{"compound": "wurtzite Ga0.75Sc0.25N containing 4.17 at.% boron relative to total cations", "system": "cell relaxed to zero stress, single Ga34Sc12B2N48 SQS, all units switched together via the layered hexagonal phase", "method": "r2SCAN+rVV10", "transition-state cell volume normalized per cation site [Å³]": 22.89, "ratio of lattice constants c/a at the transition state": 1.391, "theoretical electronic band gap (at the transition state) [eV]": 2.01}
{"compound": "the gas-phase reaction ZnMe(OPh) → ZnMe + OPh", "method": "a collision-limit estimate on ωB97M-V//PBE0-D3(BJ)", "remark": "not checked against measurements", "log10(k∞,max/s⁻¹) at 200 °C": -16.1, "log10(k∞,max/s⁻¹) at 300 °C": -10.1, "log10(k∞,max/s⁻¹) at 400 °C": -5.9}
{"compound": "oxygen vacancy in low-density amorphous InGaZnO4 (5.53 g/cm³)", "system": "168-atom supercell, sample 2, EF at the CBM, referenced to ½O2", "method": "HISS", "remark": "a learned potential made the glass; not checked against measurements", "sum of the lowest formation energy and the long-range migration barrier, charge +2 [eV]": 5.10}
{"compound": "dissociative attachment of a free electron to RhO2 (gas phase, products RhO⁻ and O)", "method": "B2GP-PLYP-D3(BJ)//ωB97X-D3(BJ)", "remark": "not checked against measurements", "0 K thermochemical threshold energy [eV]": 3.32}
{"compound": "Si•(Si₂Ge) dangling bond near the SiO2/Si0.75Ge0.25(110) interface with the Si0.75Ge0.25 held to the Si in-plane lattice", "system": "0.8 Å into the Si0.75Ge0.25 from interface 2, total charge 0, reaction: Si• + H2 → Si-H + H", "method": "r²SCAN", "remark": "one path at one site in one model; the released atom ends up bonded, not free; the same calculation in HSE06 missed its lab check", "Ea (forward) [eV]": 0.96, "activation energy for the reverse reaction, Ea,r [eV]": 0.31, "ΔE = E_final − E_initial [eV]": 0.64}
{"compound": "tricarbonyl(1,3-cyclohexadiene)ruthenium adsorbed on Mo(110), with half a layer of O in threefold hollows (2×1)", "system": "undissociated, 0.89 molecules/nm²", "method": "vdW-DF2", "remark": "not checked against measurements; at best metastable, as a reacted form is lower in r2SCAN+rVV10", "adsorption energy (negative if bound) [eV]": -0.18}
{"compound": "amorphous In-Ga-Zn-O (In:Ga:Zn = 4:2:3)", "system": "O atom (bonded to 4 In; 3.00 Å from the defect) at interstitial H (charge +1; as a hydroxyl; nearest metals In at 2.7 Å, Ga at 2.7 Å, In at 2.8 Å, In at 2.8 Å and Ga at 3.2 Å)", "method": "HSE06 on r2SCAN geometries", "remark": "such values missed their lab check; a learned potential made the glass", "oxygen-17 quadrupolar coupling C_Q [MHz]": 2.01}
{"compound": "gas-phase reaction Co(EtCp)2 + NH3 → Co(EtCp)(NH2) + EtCpH", "method": "ωB97M(2)//PBE0-D3(BJ)", "remark": "not checked against measurements; far from the other functionals; a ground state's spin is unsure", "ΔH_298K for the reaction [kJ/mol]": 261.7}
{"compound": "Au adatom at the S surface of suspended single-layer Janus 2H-MoSSe", "method": "rev-vdW-DF2", "remark": "not checked against measurements", "binding energy of the free neutral atom to the sheet (positive if bound) [eV]": 0.95}
{"compound": "α-cristobalite SiO2(101) slab with a surface F density of 4.9 atoms/nm²", "system": "Cl atom (bonded to Hf; one of 4 alike) of intact adsorbed HfCl4, θ = 0.61 nm⁻²", "method": "r2SCAN on r2SCAN+rVV10 geometries", "Bader charge on Cl in the ground state [e]": -0.56, "final-state Bader charge of Cl, including the core-hole charge [e]": 0.13, "increase in the adsorbate's Bader electron population with the core hole (an overestimate of the charge transfer)": 0.04, "initial-state ΔBE(Cl 2p3/2) range across like atoms (max − min) [eV]": 0.13}
{"compound": "an intermediate of the gas-phase protolysis CoCp2 + HI → CoCpI + CpH", "system": "doublet, whose only reacting bonds are the old Co-C and the new H-C", "method": "r2SCAN-D4//ωB97X-D3(BJ)", "remark": "not checked against measurements", "enthalpy relative to the separated reactants at 298 K [kJ/mol]": 26.5}
{"compound": "bare monoclinic HfO2(-111)", "system": "reaction Hf(NMe2)3* → Hf(NMe2)2* + NMe2* (further dissociation; following Hf(NMe2)4 → Hf(NMe2)3* + NMe2*; the grafted Hf is bonded to three O of the surface), 1.31 nm² cell", "method": "RPBE//r2SCAN+rVV10", "remark": "not checked against measurements", "net energy change on reaction, ΔE [eV]": 1.41}
{"compound": "hydrogenated amorphous silicon carbide (SiC:H) with 42% H (modelled as Si40C44H60)", "system": "reaction Si-C + HF → Si-F + H-C of one molecule with one Si-C bond, mean over 3 typical bonds", "method": "rev-vdW-DF2 on r2SCAN+rVV10 geometries", "remark": "the same calculation in r2SCAN+rVV10 missed its lab check on reaction energies; the glass is a bond-switching model", "product-state energy with the free molecule plus empty glass as the zero of energy (negative = more stable) [eV]": -0.11}
{"compound": "gaseous C2F5Br", "system": "name: bromopentafluoroethane", "method": "binary-encounter-Bethe (BEB) theory on Hartree-Fock orbitals with an ωB97M-V threshold", "remark": "not checked against measurements", "maximum of the total ionization cross section σ_ion(E) for electron collisions [Å²]": 10.5, "electron impact energy at maximum σ_ion [eV]": 104}
{"compound": "amorphous In-Ga-Zn-O (In:Ga:Zn = 1:1:2)", "system": "O atom (bonded to 1 In, 1 Ga and 1 Zn; 3.23 Å from the defect) at an O vacancy (charge 0; the missing O was bonded to 1 In, 1 Ga and 1 Zn; nearest metals Ga at 1.4 Å, In at 1.8 Å, Zn at 2.4 Å, Zn at 3.2 Å and Zn at 3.3 Å)", "method": "r²SCAN", "remark": "not checked against measurements; a learned potential made the glass; with the core hole its sign may differ", "initial-state oxygen 1s core-electron binding energy minus its mean value in the film without defects [eV]": -0.46, "initial-state ΔBE(O 1s) vs. the same atom without the defect [eV]": -0.18}
{"compound": "gaseous IrOF2⁻", "system": "triplet, anion of: difluorooxoiridium", "method": "ωB97X-D3(BJ)", "harm. freq. (mode 1/6, ascending) [cm⁻¹]": 124, "harm. freq. (mode 2/6, ascending) [cm⁻¹]": 237, "harm. freq. (mode 3/6, ascending) [cm⁻¹]": 238, "harm. freq. (mode 4/6, ascending) [cm⁻¹]": 508, "harm. freq. (mode 5/6, ascending) [cm⁻¹]": 570, "harm. freq. (mode 6/6, ascending) [cm⁻¹]": 958}
{"compound": "rock-salt phase of AlN containing 18.8 at.% Zn (cation basis) with a compensating N-site vacancy fraction of 6.25%", "system": "relaxed lattice parameters and positions (zero stress), one Al39Zn9N45 SQS, no configurational averaging", "method": "r2SCAN+rVV10", "cell volume divided by the number of cation sites [Å³]": 17.22}
{"compound": "VN (vanadium(III) nitride)", "space_group": "P-6m2", "system": "V_N–H complex, 6 V and 8 N around the hydrogen atom", "method": "r2SCAN+rVV10 on rescaled r2SCAN geometries", "remark": "not checked against measurements", "binding energy Eb between the vacancy and the H interstitial (zero-point vibrations omitted, positive if binding is favourable) [eV]": 0.98, "H–vacancy binding energy (relative to interstitial H, positive for attraction, with r2SCAN ZPE correction) [eV]": 1.11}
{"compound": "gas-phase reaction Sn(Me-amd)2 + H2O → Sn(OH)(Me-amd) + HMe-amd", "system": "Me-amd: N,N'-dimethylacetamidinato", "method": "ωB97M-V//PBE0-D3(BJ)", "remark": "not checked against measurements; the saddle lies below the separated products; the reactants first form a complex; the barrier from the reactants' complex may be much higher", "one-step activation enthalpy at 298 K relative to the separated reactants [kJ/mol]": -20.8, "Gibbs free energy of activation at 298 K and 1 bar (one step, relative to separated reactants) [kJ/mol]": 31, "Gibbs free energy of activation at 500 K and 1 bar (one step, relative to separated reactants) [kJ/mol]": 65, "Gibbs free energy of activation at 700 K and 1 bar (one step, relative to separated reactants) [kJ/mol]": 99}
{"compound": "4H-carborundum", "space_group": "P63mc", "system": "defect pair of a phosphorus-on-carbon substitution and an interstitial hydrogen atom, ground-state configuration in each charge state", "method": "r²SCAN", "remark": "not checked against measurements", "lowest eigenvalue of the elastic dipole tensor in charge state 0 (positive for lattice expansion) [eV]": 19.4, "middle principal value of the elastic dipole tensor Pij at q = 0 (positive = expands the crystal) [eV]": 19.8, "highest principal component of the elastic dipole tensor, P_max (charge state 0, positive for expansion of the host) [eV]": 22.0}
{"compound": "elementary step SiHOH* → SiOH* + H* on the Ru/Si-terminated (110) surface of RuSi in the CsCl structure type", "method": "rev-vdW-DF2", "stretched Si-H bond length in the TS geometry (bond breaking) [Å]": 2.43, "ν‡ (magnitude of the imaginary frequency, fixed slab) [cm⁻¹]": 258, "net Bader charge on the adsorbate in the activated complex [e]": -0.02, "zero-point energy correction to the forward activation energy [eV]": -0.05}
{"compound": "polar orthorhombic (Pca21) HfO2 with Sc on 12.5% of the cation sites and compensating vacancies on 3.12% of the O sites", "system": "relaxed lattice parameters and positions (zero stress), one Hf28Sc4O62 SQS, no configurational averaging", "method": "r2SCAN+rVV10", "cell volume divided by the number of cation sites [Å³]": 33.08, "average polar anion displacement relative to the fluorite structure [Å]": 0.244}
{"compound": "GaN(0001)-(2×2):H with N adatoms", "system": "reaction Mg(C5H5)2(g) + H* → MgC5H5* + C5H6(g) (exchange with a surface group; the molecule's C atom bonds to the surface group's H atom, and the rest of the molecule stays on the surface) at a surface N adatom, surface supercell of 1.05 nm²", "method": "r2SCAN+rVV10", "remark": "the saddle covers only part of the step", "ΔZPE‡ (transition state minus adsorbed state) [eV]": -0.15, "ΔZPE of the transition state relative to the separated reactants [eV]": -0.15}
{"compound": "monoclinic (P21/c) Hf0.5Zr0.5O2 with La on 3.12% of the cation sites and Ta on 3.12% of the cation sites", "system": "stress-free, one quasi-random Hf15Zr15LaTaO64 cell", "method": "r²SCAN", "average clamped static dielectric constant": 19.6, "lowest principal static dielectric constant at constant strain": 16.1, "intermediate principal low-frequency dielectric constant at constant strain, ionic plus electronic": 20.5, "largest principal low-frequency dielectric constant, clamped (fixed strain)": 22.4}